Calculated properties

* L10 CoNi (P4/mmm), started as Cmmm: LAK total magnetic moment per atom 1.29 μB per atom [experimental value: Co0.5Ni0.5 (alloy, Fm-3m): saturation moment per atom = 1.14 μB]
* Mn2O3 (R-3), -3% biaxial strain in the (0001) plane, other dimensions held: SevenNet-l3i5 (machine-learned potential) (remark: doubtful) total energy per atom referenced to zero strain 24.55 meV/atom, average of the two in-plane principal stresses (tension taken as positive) -14.23 GPa
* KNa2AsO4 (I-42m): MACE-MPA-0 (machine-learned potential) lowest zone-centre optic mode frequency (negative when imaginary) 85.09 cm-1
* MgCrSi4O10 (P4/ncc): PBEsol+SOC largest local magnetic moment (spin contribution) 3.550 μB, maximum absolute m_orb over all atomic sites 0.040 μB